Relaxed structures from a DFT study of the reaction O-Al(OMe)2* + H2O → O-Al(OH)(OMe)* + MeOH (co-reactant's ligand exchange; following O-H* + Al(OMe)3 → O-Al(OMe)2* + MeOH; the grafted Al is bonded to one O and one OH of the surface) on α-cristobalite SiO2(101) with 4.9 single silanols per nm²

They can include metastable forms, forms that only their symmetry keeps from distorting, and reference structures, such as a clean host or a free molecule. Many lattices were held, and may come from another functional. Learned potentials proposed many of the starting structures, and made any amorphous part.

A slab (1 Al, 1 C, 19 H, 66 O and 32 Si atoms), relaxed in r2SCAN+rVV10 with the first 40 atoms held:
119
Lattice="12.8567 0 0 -2.0524 12.6918 0 0 0 25" pbc="T T F"
H 7.08 2.814 6
H 3.353 5.987 6
H -0.375 9.16 6
H 8.755 12.333 6
H 1.73 0.184 6.474
H 10.859 3.357 6.474
H 7.132 6.53 6.474
H 3.405 9.703 6.474
O 5.86 1.102 7.332
O 2.133 4.275 7.332
O 11.262 7.448 7.332
O 7.535 10.621 7.332
Si 6.589 2.542 7.355
Si 2.862 5.715 7.355
Si -0.866 8.888 7.355
Si 8.264 12.061 7.355
Si 2.254 0.294 7.843
O 9.266 0.518 7.774
Si 11.383 3.467 7.843
O 5.539 3.691 7.774
Si 7.656 6.64 7.843
O 1.812 6.864 7.774
Si 3.929 9.813 7.843
O 10.942 10.037 7.774
O 0 2.816 7.898
O 9.129 5.989 7.898
O 5.402 9.162 7.898
O 1.675 12.335 7.898
Si 5.232 0.017 8.345
O 2.383 1.84 8.29
Si 1.505 3.19 8.345
O 11.512 5.013 8.29
Si 10.634 6.363 8.345
O 7.785 8.186 8.29
Si 6.907 9.536 8.345
O 4.058 11.358 8.29
O 7.806 2.577 8.414
O 4.078 5.75 8.414
O 0.351 8.923 8.414
O 9.48 12.096 8.414
Si 9.107 1.72 8.855
O 10.408 2.675 8.867
Si 5.378 4.893 8.855
O 6.681 5.85 8.864
Si 1.65 8.063 8.852
O 2.953 9.021 8.866
Si 10.782 11.237 8.856
O -0.776 12.196 8.865
O 5.222 0.68 9.817
O 1.521 3.838 9.82
O 10.655 7.009 9.822
O 6.925 10.186 9.823
O 1.458 7.457 10.336
O 8.928 1.148 10.362
O 5.193 4.329 10.357
O 10.599 10.653 10.351
O 0.058 2.19 11.247
O 9.185 5.356 11.235
O 5.455 8.525 11.228
O 1.698 11.73 11.231
Si 4.521 0.458 11.252
Si 0.845 3.609 11.262
Si 9.974 6.773 11.259
Si 6.257 9.928 11.262
O 3.542 1.678 11.622
O -0.179 4.822 11.575
O 8.955 7.984 11.583
O 5.232 11.138 11.607
Si 9.407 1.376 11.896
Si 5.652 4.55 11.897
Si 1.924 7.707 11.868
Si 11.076 10.872 11.889
O 3.395 7.094 12.136
O 10.87 0.774 12.181
O 7.125 3.94 12.155
O 2.055 9.279 12.178
O -0.315 10.262 12.156
O -1.674 12.444 12.238
O 5.729 0.477 12.348
O 9.494 2.939 12.274
O 5.781 6.119 12.269
Si 12.431 1.14 12.392
O 1.995 3.654 12.393
Si 8.671 4.325 12.383
O 11.126 6.797 12.395
Si 4.935 7.489 12.374
O 7.408 9.963 12.396
Si 1.238 10.664 12.385
Si -0.401 5.935 12.734
Si 8.738 9.098 12.742
Si 4.997 12.324 12.662
O 8.338 0.573 12.835
Si 3.312 2.793 12.794
O 4.598 3.781 12.846
O 0.866 6.938 12.825
O 10.005 10.097 12.83
O 8.914 5.016 13.84
O 5.159 8.204 13.825
O 1.594 11.286 13.804
O -0.16 1.805 13.852
O -0.751 5.207 14.149
O 4.559 11.599 14.121
H 0.758 1.772 14.169
O 2.947 2.13 14.211
H 9.826 4.975 14.168
H 6.056 8.137 14.185
O 8.386 8.37 14.156
H -0.319 4.366 14.34
H 8.761 7.495 14.311
H 4.981 10.76 14.374
H 3.605 1.562 14.703
Al 2.815 11.626 14.964
O 4.674 0.583 15.451
H 1.728 8.983 15.634
H 3.329 8.351 16.061
O 3.19 10.409 16.086
H 5.079 0.939 16.242
C 2.602 9.142 16.28
H 2.277 9.033 17.321

A slab (1 Al, 1 C, 19 H, 66 O and 32 Si atoms), relaxed in r2SCAN+rVV10 with the first 40 atoms held:
119
Lattice="12.8567 0 0 -2.0524 12.6918 0 0 0 25" pbc="T T F"
H 7.08 2.814 6
H 3.353 5.987 6
H -0.375 9.16 6
H 8.755 12.333 6
H 1.73 0.184 6.474
H 10.859 3.357 6.474
H 7.132 6.53 6.474
H 3.405 9.703 6.474
O 5.86 1.102 7.332
O 2.133 4.275 7.332
O 11.262 7.448 7.332
O 7.535 10.621 7.332
Si 6.589 2.542 7.355
Si 2.862 5.715 7.355
Si -0.866 8.888 7.355
Si 8.264 12.061 7.355
Si 2.254 0.294 7.843
O 9.266 0.518 7.774
Si 11.383 3.467 7.843
O 5.539 3.691 7.774
Si 7.656 6.64 7.843
O 1.812 6.864 7.774
Si 3.929 9.813 7.843
O 10.942 10.037 7.774
O 0 2.816 7.898
O 9.129 5.989 7.898
O 5.402 9.162 7.898
O 1.675 12.335 7.898
Si 5.232 0.017 8.345
O 2.383 1.84 8.29
Si 1.505 3.19 8.345
O 11.512 5.013 8.29
Si 10.634 6.363 8.345
O 7.785 8.186 8.29
Si 6.907 9.536 8.345
O 4.058 11.358 8.29
O 7.806 2.577 8.414
O 4.078 5.75 8.414
O 0.351 8.923 8.414
O 9.48 12.096 8.414
Si 9.108 1.72 8.854
O 10.408 2.676 8.867
Si 5.378 4.893 8.856
O 6.68 5.849 8.864
Si 1.65 8.063 8.851
O 2.953 9.021 8.866
Si 10.783 11.237 8.857
O -0.775 12.197 8.864
O 5.218 0.676 9.818
O 1.52 3.85 9.813
O 10.653 7.01 9.822
O 6.924 10.184 9.824
O 1.456 7.455 10.334
O 8.933 1.15 10.362
O 5.194 4.326 10.359
O 10.607 10.656 10.354
O 0.066 2.201 11.241
O 9.174 5.37 11.24
O 5.448 8.534 11.236
Si 4.524 0.47 11.259
Si 0.842 3.625 11.254
Si 9.97 6.782 11.26
Si 6.255 9.934 11.264
O 1.7 11.745 11.272
O 3.547 1.697 11.615
O -0.188 4.833 11.566
O 8.958 8 11.58
O 5.236 11.151 11.604
Si 9.417 1.387 11.893
Si 5.651 4.552 11.899
Si 1.922 7.708 11.866
Si 11.08 10.882 11.893
O 3.392 7.093 12.134
O 10.879 0.789 12.183
O 7.123 3.941 12.164
O 2.053 9.28 12.172
O -0.315 10.271 12.176
O -1.668 12.455 12.235
O 5.743 0.499 12.343
O 9.498 2.951 12.266
O 5.782 6.123 12.26
Si 12.441 1.153 12.391
O 1.997 3.683 12.378
Si 8.668 4.332 12.385
O 11.121 6.805 12.397
Si 4.932 7.49 12.376
O 7.405 9.971 12.4
Si 1.241 10.662 12.411
Si -0.406 5.941 12.731
Si 8.739 9.11 12.743
Si 5.006 12.339 12.656
O 8.35 0.584 12.836
Si 3.302 2.81 12.786
O 0.862 6.942 12.824
O 10.002 10.114 12.832
O 4.596 3.789 12.853
O -0.143 1.823 13.848
O 8.914 5.015 13.846
O 5.149 8.19 13.833
O 1.599 11.25 13.846
O -0.753 5.205 14.143
O 4.568 11.634 14.122
H 0.781 1.802 14.155
O 2.919 2.139 14.194
H 9.828 4.977 14.168
H 6.042 8.127 14.198
O 8.394 8.379 14.156
H -0.33 4.358 14.324
H 8.772 7.505 14.311
H 5.023 10.833 14.43
H 3.586 1.533 14.653
Al 2.829 11.683 14.965
O 4.698 0.672 15.33
H 6.57 1.587 15.413
C 5.638 1.508 15.988
H 5.214 2.512 16.085
O 3.291 10.599 16.193
H 2.801 9.826 16.465
H 5.873 1.129 16.988

A slab (1 Al, 1 C, 19 H, 66 O and 32 Si atoms), relaxed in r2SCAN+rVV10 with the first 40 atoms held:
119
Lattice="12.8567 0 0 -2.0524 12.6918 0 0 0 25" pbc="T T F"
H 7.08 2.814 6
H 3.353 5.987 6
H -0.375 9.16 6
H 8.755 12.333 6
H 1.73 0.184 6.474
H 10.859 3.357 6.474
H 7.132 6.53 6.474
H 3.405 9.703 6.474
O 5.86 1.102 7.332
O 2.133 4.275 7.332
O 11.262 7.448 7.332
O 7.535 10.621 7.332
Si 6.589 2.542 7.355
Si 2.862 5.715 7.355
Si -0.866 8.888 7.355
Si 8.264 12.061 7.355
Si 2.254 0.294 7.843
O 9.266 0.518 7.774
Si 11.383 3.467 7.843
O 5.539 3.691 7.774
Si 7.656 6.64 7.843
O 1.812 6.864 7.774
Si 3.929 9.813 7.843
O 10.942 10.037 7.774
O 0 2.816 7.898
O 9.129 5.989 7.898
O 5.402 9.162 7.898
O 1.675 12.335 7.898
Si 5.232 0.017 8.345
O 2.383 1.84 8.29
Si 1.505 3.19 8.345
O 11.512 5.013 8.29
Si 10.634 6.363 8.345
O 7.785 8.186 8.29
Si 6.907 9.536 8.345
O 4.058 11.358 8.29
O 7.806 2.577 8.414
O 4.078 5.75 8.414
O 0.351 8.923 8.414
O 9.48 12.096 8.414
Si 1.645 8.062 8.846
Si 9.107 1.72 8.855
O 10.409 2.675 8.867
Si 5.377 4.896 8.861
O 6.683 5.847 8.865
O 2.954 9.014 8.869
Si 10.783 11.238 8.853
O -0.775 12.197 8.864
O 5.237 0.672 9.82
O 1.539 3.834 9.821
O 10.649 7.006 9.824
O 6.954 10.153 9.836
O 1.394 7.448 10.315
O 10.606 10.656 10.347
O 8.928 1.151 10.365
O 5.182 4.378 10.382
O 0.071 2.169 11.22
O 9.208 5.333 11.242
O 1.746 11.682 11.223
Si 4.551 0.418 11.256
Si 0.864 3.583 11.26
Si 9.988 6.757 11.27
O 5.508 8.475 11.255
Si 6.312 9.879 11.284
O 3.562 1.626 11.635
O -0.162 4.789 11.583
O 8.969 7.959 11.62
O 5.276 11.091 11.597
Si 1.9 7.663 11.833
Si 9.414 1.365 11.899
Si 5.636 4.56 11.93
Si -1.758 10.874 11.878
O 3.37 7.012 12.005
O 7.117 3.957 12.148
O -0.294 10.249 12.127
O 10.884 0.771 12.166
O 2.067 9.226 12.172
O -1.643 12.445 12.233
O 5.764 0.428 12.348
O 9.474 2.923 12.302
Si 12.445 1.131 12.376
O 2.008 3.599 12.399
Si 8.664 4.32 12.391
O 5.728 6.111 12.4
O 11.152 6.769 12.391
Si 4.869 7.48 12.365
O 7.443 9.909 12.432
Si 1.262 10.62 12.372
Si 5.034 12.273 12.65
Si -0.391 5.898 12.743
O 8.362 0.536 12.837
Si 3.324 2.741 12.803
O 0.881 6.898 12.832
Si 8.8 9.077 12.791
O 10.031 10.121 12.825
O 4.603 3.737 12.858
O 4.955 8.349 13.748
O -0.152 1.813 13.832
O 8.869 5.019 13.848
O 1.613 11.231 13.797
O 4.61 11.514 14.098
H 0.76 1.759 14.162
O 2.976 2.068 14.221
H 9.78 5.055 14.177
O -0.731 5.164 14.156
O 8.68 8.388 14.245
H -0.371 4.279 14.295
H 8.463 7.45 14.28
H 5.031 10.653 14.281
H 4.403 8.13 14.506
H 3.624 1.442 14.663
Al 2.874 11.548 14.919
O 4.732 0.507 15.396
H 6.577 1.475 15.488
O 3.313 10.281 15.988
C 5.67 1.317 16.086
H 5.221 2.295 16.284
H 2.718 9.891 16.626
H 5.958 0.868 17.043

A slab (1 Al, 1 C, 19 H, 66 O and 32 Si atoms), relaxed in r2SCAN+rVV10 with the first 40 atoms held:
119
Lattice="12.8567 0 0 -2.0524 12.6918 0 0 0 25" pbc="T T F"
H 7.08 2.814 6
H 3.353 5.987 6
H -0.375 9.16 6
H 8.755 12.333 6
H 1.73 0.184 6.474
H 10.859 3.357 6.474
H 7.132 6.53 6.474
H 3.405 9.703 6.474
O 5.86 1.102 7.332
O 2.133 4.275 7.332
O 11.262 7.448 7.332
O 7.535 10.621 7.332
Si 6.589 2.542 7.355
Si 2.862 5.715 7.355
Si -0.866 8.888 7.355
Si 8.264 12.061 7.355
Si 2.254 0.294 7.843
O 9.266 0.518 7.774
Si 11.383 3.467 7.843
O 5.539 3.691 7.774
Si 7.656 6.64 7.843
O 1.812 6.864 7.774
Si 3.929 9.813 7.843
O 10.942 10.037 7.774
O 0 2.816 7.898
O 9.129 5.989 7.898
O 5.402 9.162 7.898
O 1.675 12.335 7.898
Si 5.232 0.017 8.345
O 2.383 1.84 8.29
Si 1.505 3.19 8.345
O 11.512 5.013 8.29
Si 10.634 6.363 8.345
O 7.785 8.186 8.29
Si 6.907 9.536 8.345
O 4.058 11.358 8.29
O 7.806 2.577 8.414
O 4.078 5.75 8.414
O 0.351 8.923 8.414
O 9.48 12.096 8.414
Si 1.645 8.063 8.846
Si 9.107 1.72 8.855
O 10.409 2.675 8.868
Si 5.377 4.896 8.86
O 6.683 5.848 8.865
O 2.954 9.014 8.869
Si 10.784 11.238 8.854
O -0.774 12.197 8.864
O 5.235 0.671 9.82
O 1.539 3.837 9.82
O 10.65 7.006 9.823
O 6.95 10.153 9.837
O 1.394 7.448 10.316
O 10.61 10.657 10.349
O 8.928 1.152 10.365
O 5.183 4.371 10.378
O 0.071 2.17 11.217
O 9.198 5.339 11.238
O 1.746 11.683 11.231
Si 4.55 0.42 11.258
Si 0.861 3.586 11.257
Si 9.984 6.759 11.267
O 5.497 8.483 11.259
Si 6.309 9.882 11.287
O 3.559 1.628 11.636
O -0.167 4.789 11.579
O 8.968 7.965 11.613
O 5.278 11.099 11.605
Si 1.898 7.662 11.835
Si 9.415 1.371 11.898
Si 5.636 4.557 11.926
Si -1.758 10.877 11.882
O 3.367 7.008 12.008
O -0.295 10.254 12.137
O 10.883 0.774 12.169
O 7.115 3.953 12.153
O 2.064 9.224 12.176
O -1.644 12.448 12.236
O 5.763 0.435 12.35
O 9.478 2.929 12.297
Si 12.445 1.135 12.375
O 2.006 3.606 12.395
Si 8.663 4.323 12.388
O 5.73 6.11 12.386
O 11.146 6.767 12.39
Si 4.868 7.477 12.364
O 7.44 9.908 12.435
Si 1.263 10.62 12.38
Si -0.396 5.897 12.741
Si 5.034 12.283 12.655
O 8.361 0.547 12.839
Si 3.32 2.745 12.801
O 0.876 6.897 12.831
Si 8.8 9.078 12.79
O 10.027 10.125 12.825
O 4.601 3.739 12.856
O -0.151 1.822 13.83
O 8.871 5.021 13.846
O 4.96 8.332 13.754
O 1.62 11.229 13.805
O 4.609 11.534 14.108
H 0.763 1.773 14.157
O 2.966 2.077 14.22
H 9.783 5.057 14.171
O -0.736 5.159 14.152
O 8.686 8.381 14.241
H -0.384 4.27 14.283
H 8.48 7.44 14.272
H 5.041 10.685 14.313
H 4.437 8.08 14.521
H 3.617 1.459 14.668
Al 2.873 11.566 14.93
O 4.717 0.524 15.404
H 6.46 1.661 15.501
O 3.324 10.326 16.023
C 5.637 1.315 16.14
H 5.12 2.196 16.533
H 2.73 9.937 16.663
H 6.06 0.758 16.983

A slab (1 Al, 1 C, 19 H, 66 O and 32 Si atoms), relaxed in r2SCAN+rVV10 with the first 40 atoms held:
119
Lattice="12.8567 0 0 -2.0524 12.6918 0 0 0 25" pbc="T T F"
H 7.08 2.814 6
H 3.353 5.987 6
H -0.375 9.16 6
H 8.755 12.333 6
H 1.73 0.184 6.474
H 10.859 3.357 6.474
H 7.132 6.53 6.474
H 3.405 9.703 6.474
O 5.86 1.102 7.332
O 2.133 4.275 7.332
O 11.262 7.448 7.332
O 7.535 10.621 7.332
Si 6.589 2.542 7.355
Si 2.862 5.715 7.355
Si -0.866 8.888 7.355
Si 8.264 12.061 7.355
Si 2.254 0.294 7.843
O 9.266 0.518 7.774
Si 11.383 3.467 7.843
O 5.539 3.691 7.774
Si 7.656 6.64 7.843
O 1.812 6.864 7.774
Si 3.929 9.813 7.843
O 10.942 10.037 7.774
O 0 2.816 7.898
O 9.129 5.989 7.898
O 5.402 9.162 7.898
O 1.675 12.335 7.898
Si 5.232 0.017 8.345
O 2.383 1.84 8.29
Si 1.505 3.19 8.345
O 11.512 5.013 8.29
Si 10.634 6.363 8.345
O 7.785 8.186 8.29
Si 6.907 9.536 8.345
O 4.058 11.358 8.29
O 7.806 2.577 8.414
O 4.078 5.75 8.414
O 0.351 8.923 8.414
O 9.48 12.096 8.414
Si 9.11 1.721 8.849
Si 5.379 4.892 8.849
Si 1.65 8.064 8.85
O 10.409 2.68 8.863
O 6.679 5.851 8.866
O 2.953 9.02 8.87
Si 10.775 11.238 8.851
O -0.772 12.186 8.868
O 5.251 0.612 9.85
O 1.544 3.836 9.821
O 10.684 7.023 9.814
O 6.891 10.176 9.83
O 8.951 1.151 10.348
O 5.199 4.3 10.342
O 1.455 7.465 10.34
O 10.519 10.671 10.341
O 0.154 2.119 11.231
O 9.204 5.36 11.187
Si 10.003 6.766 11.246
Si 4.629 0.403 11.325
Si 0.889 3.561 11.263
O 5.455 8.566 11.32
Si 6.265 9.975 11.304
O 1.757 11.697 11.36
O 3.626 1.636 11.639
O -0.158 4.744 11.601
O 8.988 7.97 11.584
O 5.281 11.192 11.687
Si 9.45 1.398 11.87
Si 5.707 4.531 11.863
Si 1.934 7.655 11.872
Si 11.058 10.831 11.858
O -0.331 10.172 11.958
O 10.913 0.762 12.122
O 7.176 3.915 12.107
O 3.41 7.047 12.116
O 9.597 2.972 12.212
O 5.827 6.107 12.197
Si 8.72 4.318 12.336
O 2.039 9.215 12.275
O -1.64 12.385 12.279
Si 12.467 1.093 12.374
O 2.052 3.615 12.388
O 11.16 6.754 12.38
Si 4.95 7.447 12.374
O 7.465 9.966 12.386
Si 1.172 10.587 12.38
O 5.781 0.428 12.456
Si -0.389 5.874 12.739
Si 8.757 9.074 12.749
O 8.382 0.688 12.831
Si 3.388 2.782 12.757
O 4.659 3.779 12.839
O 0.891 6.866 12.832
Si 5.102 12.329 12.848
O 10.048 10.047 12.852
O -0.151 1.79 13.83
O 8.934 5.023 13.793
O 5.11 8.008 13.903
O 1.255 11.089 13.906
O 8.395 8.323 14.148
H 0.751 1.734 14.176
O 3.035 2.127 14.207
H 9.832 4.962 14.152
O -0.742 5.159 14.16
H 8.7 7.412 14.249
H 6.016 8.162 14.212
H -0.385 4.276 14.312
O 5.057 11.753 14.337
H 3.679 1.525 14.591
H 4.483 11.012 14.635
H 3.95 9.034 14.843
O 3.485 9.78 15.258
Al 1.865 10.239 15.254
H -0.963 10.737 15.886
O 0.889 10.066 16.6
C -0.471 10.398 16.806
H -1.006 9.521 17.18
H -0.547 11.192 17.555
